Rb₂Li₂ThO₄ (space group C2/m) by DFT (r2SCAN) -> E_form -2.46 eV/atom
MgNi₂Al (space group P6₃/mmc) by MACE-MPA-0 (machine-learned potential) -> G_VRH 52.68 GPa, E_Hill 135.1 GPa, elastic constant C11 191.7 GPa, elastic constant C12 83.27 GPa, elastic constant C13 62.72 GPa, elastic constant C33 144.8 GPa
NbMoPt6 (space group P-6m2) by PET-OMat-S (machine-learned potential) -> G_VRH 91.23 GPa, E_Hill 243.5 GPa, highest zone-center phonon frequency of the computed cell 184.7 cm^-1, formation energy referenced to the P63/mmc phases of MoPt₃ and NbPt₃ 3.547 meV per atom, polycrystalline Poisson's ratio ν (Hill average) 0.334, longitudinal acoustic velocity (polycrystalline average) 4.523 km/s
KAg3TiSe4 (space group P-43m) by DFT-PBEsol -> mean atomic volume 27.8 Å³/atom
Ba2Au2SnAs (space group P-6m2) by hybrid DFT (HSE06) (remark: doubtful: it includes the strain energy of another functional's geometry) -> E_form -0.86 eV/atom
tin niobate (SnNb₂O₆) (space group C2/c), biaxial ε_∥ = -3%, (001) plane by DFT (r2SCAN) -> longest Sn bond length in the first coordination shell 2.387 Å, strain perpendicular to the (001) plane 2.511 %
Pd₂InF₈ (space group C2/m) by rVV10 -> lowest zone-center optical phonon frequency (negative if imaginary) 72.80 cm^-1
K₂PbSnSb₂ (space group P3m1) by HSE12s -> calculated lowest direct band-gap energy E_dir 0.649 eV